First-principles data

Ti3FeAl3Si2 in P31m, neutral iron on the titanium site (Fe_Ti), 27-atom supercell by LDA (remark: doubtful) → net spin moment of the cell 1.598 μB
Pt4Pd5In4 in P-1, indium-site gallium (Ga_In), 1 of 8 replaced by OFR2 (remark: doubtful: it includes the strain energy of another functional's geometry) → substitution energy -0.06 eV